compound & space group & functional & result \\
\hline
C9H17B10NO & P-1 & r²SCAN+rVV10 & N NQCC (absolute value) 3.62 MHz; highest zero-field quadrupole resonance frequency of the N nuclei 2.87 MHz \\
NaHg2TcO4 & I-4m2 & r²SCAN+rVV10 & Tc NQCC (absolute value) 2.32 MHz; highest zero-field quadrupole resonance frequency of the Tc nuclei 0.387 MHz; principal component of the electric field gradient at the oxygen site 3.05 ×10²¹ V/m²; asymmetry parameter η of the O EFG tensor 0.03; O NQCC (absolute value) 1.89 MHz; highest zero-field quadrupole resonance frequency of the O nuclei 0.566 MHz \\